First-principles data

Task: estimate the DFT-HSE06 result for the H–S complex (H_i–S_O) in monoclinic HfO2 (P21/c, no. 14) (charge 0, spin 1/2, on the O site with 3 Hf at a mean 2.08 Å, about C1 symmetry, nucleus: O with 4 Hf at 2.14 to 2.28 Å, 4.58 Å from the atom with the most spin) (remark: this charge is never the stable one).
Answer: Fermi contact hyperfine coupling a_iso of ¹⁷O -12.7 MHz, electron–nuclear dipolar coupling constant T for ¹⁷O (A∥ = A_iso + 2T) -2.20 MHz, oxygen-17 quadrupole coupling constant (QCC) -0.88 MHz, asymmetry parameter η 0.44, atomic spin population (Voronoi partitioning) 0.020 electrons and integrated s spin density inside the atomic PAW sphere 0.001 electrons

Q: What does r²SCAN on HSE06 geometries give for Cl on O's site next to Hf on Zr's site in monoclinic ZrO2 (P21/c) (charge 0, spin 1/2, on the O site with 3 Zr at a mean 2.09 Å, about C1 symmetry, nucleus: O with 4 Zr at 2.10 to 2.30 Å, 2.1 Å from the atom with the most spin) (remark: in a test radical the isotropic part was over 25% off the all-electron value)?
A: The Fermi contact hyperfine coupling a_iso of ¹⁷O is -2.75 MHz and the electron–nuclear dipolar coupling constant T for ¹⁷O (A∥ = A_iso + 2T) is -6.22 MHz.